Calculated properties

formula	symmetry	system	functional	remark	result
O2PbSn	P4mm	under biaxial strain of +3.6% in the (001) plane	DFT (LDA)	-	calculated E_gap 0.8 eV
GeSi3Sn2	Imm2	uniaxially strained by -2% along [010]	DFT-PBEsol	-	elastic strain energy 3.656 meV atom⁻¹; uniaxial stress (tension positive) -2.301 GPa
Fe3NZn	Pm-3m	-	DFT-PBE	doubtful	density ρ 7.671 g/cm3; ⟨dNN⟩ 2.039 angstrom; cell length a 3.767 angstrom; mean bond length between the Fe site and its 2 nearest neighbours 1.883 angstrom
CdMgO4Zn2	Pmm2	under biaxial strain of -3% in the (100) plane	DFT (LDA)	doubtful	relative permittivity εr (electronic contribution, averaged over directions) 5.158; n∞ (orientational average) 2.271
Co2NiSi6	Cmcm	-	DFT-r2SCAN	-	DOS near EF (about ±0.4 eV) 0.252 states/eV per atom
O6Sr2TaY	Amm2	-	DFT-PBEsol	doubtful	hole effective mass mh* harmonically averaged over directions 0.868 mₑ
ordered Mo0.5W0.5S2	C2/m	under biaxial strain of +1% in the (100) plane	MACE-MPA-0+D3(BJ) (machine-learned potential)	-	cell volume per atom 18 Å³/atom
ordered Ta0.5Nb0.5Co3	P-6m2	-	DFT-r2SCAN	-	cell volume per atom 12 Å³/atom
SnGe3C4	C2/m	-	DFT-PBE	-	cell volume per atom 14 Å³/atom
AuCl6MnRb2	P-3m1	-	MACE-MPA-0 (machine-learned potential)	without LO-TO splitting	ω_max(Γ) 233 cm⁻¹
B2 CoHf	-	-	DFT-PBE	not the ground state	spin polarisation near the Fermi level 10.77 %
NbTaTi2W4	P2/m	-	SCAN	-	DOS near EF (about ±0.2 eV) 1.077 states/eV per atom
InLiSb2Sr2	Pmn2_1	-	PET-MAD-S 1.6 (machine-learned potential)	-	compression modulus 31 GPa
ordered W0.25Mo0.75N	P-3m1	under biaxial strain of -2% in the (0001) plane	DFT-PBE	-	calculated E_gap 0.0 eV
MgSe8Y4Zn	F-43m	under an applied pressure of 0.5 GPa	DFT-PBE	-	calculated minimum direct energy gap 0.676 eV
tetragonal perovskite O3PbTi	-	under biaxial strain of -1% in the (110) plane	mBJ	-	hole effective mass mh* harmonically averaged over directions 0.566 mₑ
AuNiO2	P6_3/mmc	-	RPBE	doubtful	cell volume per atom 12 Å³/atom
ordered Sc0.75In0.25N	Pm-3m	-	DFT-PBE	-	wavenumber of the lowest-lying optical phonon at the Brillouin zone centre (negative if imaginary) 156.5 cm⁻¹; linear birefringence (e-ray index minus o-ray index) 0.000
NiZnO2	P-4m2	-	DFT-PBEsol	not the ground state	total magnetic moment per atom 0.0 μ_B/atom
AgCr2LiO4	P6_3/mmc	-	DFT-r2SCAN	-	total magnetic moment per atom 0.8 μ_B/atom
InB5As6	Cm	-	MACE-MPA-0 (machine-learned potential)	-	ΔHf 0.2 eV atom⁻¹
B6GaP7	R3m	-	DFT-PBEsol	-	ΔHf -0.3 eV atom⁻¹
CGeSi2	Cm	under biaxial strain of -1.5% in the (001) plane	DFT (LDA)	-	DOS near EF (about ±0.2 eV) 0.355 states/eV per atom
AuSn3	Pm-3m	-	DFT-PBE	doubtful	DOS near EF (about ±0.2 eV) 0.330 states/eV per atom; ⟨vF⟩ 10.23 10⁵ m/s